Simulation summary

Calculations on an unsupported Ø 1.21 nm nanowire with [110] axial orientation, made of IrAl in Pm3̄m, cubic (36-atom Al₁₈Ir₁₈ repeat unit, axial transport at 300 K) with PBEsol + non-self-consistent spin-orbit coupling on rescaled r²SCAN geometries (remark: not checked against measurements; functionals differ widely on its moments) yield a G_ball (ΔEF = -0.2 eV) of 7.92 G₀, a G_ball (ΔEF = -0.1 eV) of 7.48 G₀, a G_ball (ΔEF = +0.1 eV) of 6.49 G₀ and a G_ball (ΔEF = +0.2 eV) of 5.97 G₀. Calculations on the aqueous cleavage of the Si-N bond of Si(OH)3-NHSiH3 (a cluster model of silicon nitride) by water (helped by H2PO4⁻) (3 further explicit waters, etchant at 1 mol/L, associative path) with ωB97M-V/SMD//B3LYP-D4 (remark: this method missed its lab check; ωB97M-V's Si-N barriers are far below those from measured etch rates) yield a Δ‡G at 25 °C (greatest increase from the reactants or any preceding local minimum) of 55.3 kJ/mol, a log10 of the Eyring rate constant per bond (s⁻¹) at 25 °C and 1 M etchant of 3.1 and a per-bond log_10(k_TST/L mol⁻¹ s⁻¹) at 25 °C in the dilute limit of 3.1.